crystal  symmetry  case  method  remark  single stable charge state of the dopant [e]
ordered Mg0.25Zn0.75Se  P-43m  Ni-on-Mg substitution, atomically ordered alloy  DD-RSH-CAM  this method missed its lab check  0.00
rhombohedral Sb2Te3  R-3m  Se-on-Te substitution, Wyckoff 3a site, 6-fold coordinated by Sb, mean neighbour distance 3.17 Å  HSE06  this method missed its lab check  0.00